First-principles data

[ωB97M-V//ωB97X-D3(BJ)] gas-phase dissociation Si(CH2Ph)(OMe)3 → Si(OMe)3 + CH2Ph (remark: not checked against measurements): ΔE_diss(0 K) = 3.74 eV
[ωB97M-V//ωB97X-D3(BJ)] splitting of a free RhH(PF3) molecule into neutral Rh(PF3) and H fragments (remark: not checked against measurements): ΔE_diss(0 K) = 2.63 eV